* low-density amorphous InGaZnO₄ (5.24 g/cm³) with one O atom replaced by N, at an O site originally bonded to Ga at 1.86 Å, Ga at 1.90 Å, Zn at 2.03 Å, Zn at 2.27 Å: HISS (remark: a learned potential made the glass; not checked against measurements, and a related check on crystals missed; one site in one model; includes a lasting rearrangement of the glass) transition level below conduction band (+1/-1) 1.91 eV, transition level above valence band (+1/-1) 1.45 eV